DFT results

| Formula | Method | Remark | Result | observed |
|---|---|---|---|---|
| monolayer Ca(OH)₂ stacked on monolayer WS₂ | HSE06 with r²SCAN's spin-orbit shift | - | theoretical energy gap of WS₂ 2.04 eV; theoretical energy gap of Ca(OH)₂ 5.13 eV | - |
| TaB₂(0001) deposited on Cu₂ZnSiTe₄(103) | r²SCAN+rVV10 | this method failed a lab check: work of separation | work of separation 2.75 J/m^2 | - |
| LuPd(110)/AlP(110) stack | r²SCAN+rVV10 with HSE06 band edges | this method failed a lab check: a barrier's change between two metals on one substrate | Schottky barrier to the conduction band 0.551 eV; Schottky barrier to the valence band 1.71 eV | - |
| Li₂O(111) deposited on ZnPdF₆(011̄2) | r²SCAN+rVV10 | - | work of separation 0.891 J/m^2; shortest interatomic distance across the interface 1.92 Å; interface dipole -3.84 eV | - |
| monoclinic HfZrO₄(102̄) [ferroelectric hafnia (210)] deposited on Ca₂GeO₄(010) | r²SCAN+rVV10 | - | work of separation 2.20 J/m^2; shortest interatomic distance across the interface 2.02 Å; interface dipole 0.900 eV | - |
| RuSb₂(010) covered by Ag₂BaS₂(101̄1) | r²SCAN+rVV10 with HSE06 band edges | - | valence band step from RuSb₂ to Ag₂BaS₂ -0.385 eV; conduction band step from RuSb₂ to Ag₂BaS₂ 1.08 eV | - |
| ZnSiAs₂(110) covered by ilmenite-type CaSnO₃(101̄4), lattice match 2 | r²SCAN+rVV10 with HSE06 band edges | - | valence band step from ZnSiAs₂ to CaSnO₃ -3.13 eV; conduction band step from ZnSiAs₂ to CaSnO₃ -0.0161 eV | - |
| monolayer GeS stacked on monolayer CdI₂ | r²SCAN+rVV10 | - | E_bind 13.1 meV Å⁻²; interlayer distance 3.52 Å; interface dipole 0.114 eV | - |
| Bi₂Se₃(0001) deposited on KDyS₂(101̄1), lattice match 2 | r²SCAN+rVV10 | - | work of separation 0.219 J/m^2; shortest interatomic distance across the interface 3.13 Å; interface dipole 0.674 eV | - |
| Mg(101̄0)/rhombohedral GeTe(112̄0) stack | r²SCAN+rVV10 with HSE06 band edges | this method failed a lab check: a barrier's change between two metals on one substrate | Schottky barrier to the conduction band 0.477 eV | - |
| SiO₂(001) [P4₁2₁2] deposited on Ge₄As₂Te₇(0001) | r²SCAN+rVV10 | - | work of separation 0.780 J/m^2; shortest interatomic distance across the interface 2.27 Å; interface dipole 2.64 eV | - |
| Te₂SO₇(010) deposited on BaAgSb(112̄0) | r²SCAN+rVV10 | - | work of separation 0.443 J/m^2; shortest interatomic distance across the interface 2.74 Å; interface dipole 1.47 eV | - |
| Cmcm Nb2B3(010) on Fm-3m Au(100) | r²SCAN+rVV10 | - | work of separation 3.36 J/m^2; shortest interatomic distance across the interface 2.68 Å; contact potential difference -1.15 eV | - |
| cubic spinel ZnIn₂O₄ | HSE06 | - | theoretical minimum direct band gap 2.97 eV; theoretical E_g^SOC 2.95 eV | - |
| SiC(110) [F4̄3m] deposited on Sr₂GeSe₄(010), lattice match 2 | r²SCAN+rVV10 | - | work of separation 0.846 J/m^2; shortest interatomic distance across the interface 2.35 Å; interface dipole 1.27 eV | - |
| CaO(100) covered by CaMg₂N₂(101̄1) | r²SCAN+rVV10 with HSE06 band edges | - | valence band step from CaO to CaMg₂N₂ 2.32 eV; conduction band step from CaO to CaMg₂N₂ 0.311 eV | - |
| Cu(110) deposited on PtAs₂(110) | r²SCAN+rVV10 | this method failed a lab check: work of separation | work of separation 2.50 J/m^2 | - |
| P63/mmc Cr2AlC(0001) on P41212 TeO2(100) | r²SCAN+rVV10 | - | shortest interatomic distance across the interface 1.63 Å; interface dipole 0.212 eV | - |
| Ru(0001)–CuAlO₂(011̄2) interface | r²SCAN+rVV10 | this method failed a lab check: a work of adhesion's change between two substrates | work of separation 1.61 J/m^2; interfacial work of adhesion (bounded above by 2γ of the metal) 1.61 J/m^2; angle of contact 120 degrees | - |
| TbMg(100)/CaGeN₂(001) stack | r²SCAN+rVV10 with HSE06 band edges | this method failed a lab check: a barrier's change between two metals on one substrate; 4f levels left out | Schottky barrier to the conduction band 1.48 eV; Schottky barrier to the valence band 2.53 eV | - |
| Pm-3n W(110) on R-3c Al2O3(01-12) | r²SCAN+rVV10 with HSE06 band edges | this method failed a lab check: a barrier's change between two metals on one substrate | Schottky barrier to the conduction band 3.29 eV; Schottky barrier to the valence band 4.91 eV | W on Al2O3: Schottky barrier for electrons 3.9 eV (film, STM hot-electron injection) |
| Al0.1875Ga0.8125N/Al0.25Ga0.75N on Al0.1875Ga0.8125N(0001) | HSE06+SOC | - | conduction band step from Al₀.₁₈₇₅Ga₀.₈₁₂₅N to Al₀.₂₅Ga₀.₇₅N 0.0959 eV; theoretical energy gap of Al₀.₁₈₇₅Ga₀.₈₁₂₅N 3.60 eV; theoretical energy gap of Al₀.₂₅Ga₀.₇₅N 3.75 eV | - |
| cubic LaAlO₃(110) covered by MoO₃(100) | r²SCAN+rVV10 with HSE06 band edges | - | valence band step from LaAlO₃ to MoO₃ -1.74 eV; conduction band step from LaAlO₃ to MoO₃ -3.41 eV | - |
| Im-3m Li(100) on Fm-3m YSb(100) | r²SCAN+rVV10 | - | work of separation 1.06 J/m^2; shortest interatomic distance across the interface 2.67 Å; contact potential difference -1.02 eV | - |